DFT results

Bi₂O₂S (bismuth oxysulphide) (Pnnm, #58), F at the O position by derived from HSE06, and from a hydrogen-like model (on r2SCAN's band mass), and from the study of a defect (r2SCAN, against HSE06's band edges) -> defect formation energy of the ionised donor at the conduction band edge 0.47 eV